Computed values

## InGaAl4N6 (Cm)
GGA-PBE results
remark: doubtful
directionally averaged hole effective mass (harmonic mean): 1.323 m_0

## BiSbSeTe2 (P2/m), sheet, 1 layer
PBE+D3(BJ) results
directionally averaged hole effective mass (harmonic mean): 0.250 m_0